InGa3N2As2 (space group P3m1) was studied in PET-OMat-S (machine-learned potential), where its arithmetic mean of the Voigt and Reuss shear moduli equals 22.33 GPa, its Hill-averaged Young's modulus equals 60.82 GPa, its elastic constant C11 equals 87.61 GPa, its elastic constant C12 equals 54.22 GPa, its elastic constant C13 equals 63.11 GPa and its elastic constant C33 equals 152.6 GPa. K2Li2ThO4 (space group C2/m) was studied in MACE-MPA-0 (machine-learned potential), where its arithmetic mean of the Voigt and Reuss shear moduli equals 22.93 GPa, its Hill-averaged Young's modulus equals 58.71 GPa, its isotropic Poisson ratio (VRH) equals 0.280, its longitudinal acoustic velocity (polycrystalline average) equals 4.128 km/s, its polycrystalline shear wave velocity equals 2.280 km/s and its θ_D^el equals 298.7 K. Ga3B4As7 (space group R3m) was studied in PET-OMat-S (machine-learned potential), where its arithmetic mean of the Voigt and Reuss shear moduli equals 58.41 GPa, its Hill-averaged Young's modulus equals 143.3 GPa, its elastic constant C11 equals 159.4 GPa, its elastic constant C12 equals 41.55 GPa, its elastic constant C13 equals 44.30 GPa and its elastic constant C33 equals 213.8 GPa. Within PET-MAD-S 1.6 (machine-learned potential), Mg2Zn4SeS4Te (space group P3) is found to have an arithmetic mean of the Voigt and Reuss shear moduli of 24.71 GPa, a Hill-averaged Young's modulus of 65.31 GPa, an elastic constant C11 of 98.42 GPa, an elastic constant C12 of 47.54 GPa, an elastic constant C13 of 38.86 GPa and an elastic constant C33 of 101.4 GPa.